DFT results

Within DFT-PBEsol, the O5Ta2(010) surface (Cmmm) (6.5 Å thin film) is found to have a mean nearest-neighbor separation of 1.926 Å, a slab thickness d between the centres of the outermost atoms of 4.523 Å and a shortest interatomic contact of 1.879 Å.

A neutral Cs-site vacancy in ordered CsCl0.5I0.5 (R-3m) (28-atom supercell, elemental reference states) was studied in MACE-MPA-0 (machine-learned potential), where its ΔEf equals 2.20 eV.

the AlN(110) surface (F-43m) (15.5 Å thin film) was studied in DFT-PBEsol, where its electron affinity equals 2.95 eV. In the lab, AlN (phase not stated) shows an electron affinity of 1.9 eV (clean surface, approximate).

Within HSE06@PBE, ordered Zr0.75Hf0.25Se2 (Pmm2) is found to have a theoretical minimum direct band gap of 1.469 eV.